Simulation summary

When a GaP(110)/LiZnP(110) stack is calculated with r2SCAN+rVV10, the work of separation is 1.68 J/m², the shortest distance across is 2.41 Å and the interface dipole is 0.969 eV.
We ran r2SCAN+rVV10 on a ZnSnF6(01-12)/Ba3SiO5(110) stack and found that its work of separation is 1.59 J/m², its shortest distance across is 1.88 Å and its interface dipole is 3.33 eV.
We ran r2SCAN+rVV10 on a Ca2Sn(100)/Lu2SiO5(11-1) stack and found that its work of separation is 1.36 J/m², its shortest distance across is 2.23 Å and its interface dipole is 0.488 eV.
When a Mo(110)/Y2O3(110) stack is calculated with r2SCAN+rVV10 (remark: this method failed a lab check: a work of adhesion's change between two substrates), the work of separation is 1.47 J/m², the work of adhesion (at most twice the metal's surface energy) is 1.47 J/m² and the contact angle is 124 degrees.
When a ZnSe(110)/Bi2Al4O9(010) stack is calculated with r2SCAN+rVV10, the work of separation is 0.378 J/m², the shortest distance across is 1.99 Å and the interface dipole is 1.32 eV.
We ran r2SCAN+rVV10 on a HfS2(0001)/SrSiO3(10-1) stack and found that its work of separation is 0.548 J/m², its shortest distance across is 2.08 Å and its interface dipole is 1.26 eV.
We ran r2SCAN+rVV10 on a VN(100)/NbO(100) stack and found that its work of separation is 4.66 J/m², its shortest distance across is 2.06 Å and its contact potential is 0.306 eV.
When a Li2S(111)/GaAs(111)A stack, fit 3 is calculated with r2SCAN+rVV10, the work of separation is 0.770 J/m², the shortest distance across is 2.51 Å and the interface dipole is -1.62 eV.
When a Na(110)/Mo5Si3(110) stack is calculated with r2SCAN+rVV10, the work of separation is 1.45 J/m², the shortest distance across is 2.92 Å and the contact potential is -1.67 eV.
When a BaMoO3(110)/bcc W(110) stack, fit 3 is calculated with r2SCAN+rVV10, the work of separation is 2.46 J/m², the shortest distance across is 1.99 Å and the contact potential is -1.21 eV.
We ran r2SCAN+rVV10 on I-42d AgAlSe2(110) on I41/amd Mg2NF(101) and found that its work of separation is 1.26 J/m², its shortest distance across is 1.86 Å and its interface dipole is 2.84 eV.
We ran r2SCAN+rVV10 on Fm-3m Cu(110) on Cmc21 Sr2Nb2O7(010) (remark: this method failed a lab check: work of separation) and found that its work of separation is 0.734 J/m².
When P63/m LaBr3(10-10) on F-43m InP(110) is calculated with r2SCAN+rVV10, the work of separation is 0.233 J/m², the shortest distance across is 2.78 Å and the interface dipole is 0.0569 eV.
When a HoMg(100)/Ag3PO4(100) stack is calculated with r2SCAN+rVV10 (remark: this method failed a lab check: work of separation), the work of separation is 5.59 J/m².
We ran r2SCAN+rVV10 on a rhombohedral InSe(0001)/K2MgH4(001) stack and found that its work of separation is 0.204 J/m², its shortest distance across is 3.22 Å and its interface dipole is 0.511 eV.
When a Ca4Sb2O(001)/SrTe(100) stack, fit 2 is calculated with r2SCAN+rVV10, the work of separation is 0.373 J/m², the shortest distance across is 3.51 Å and the interface dipole is 0.243 eV.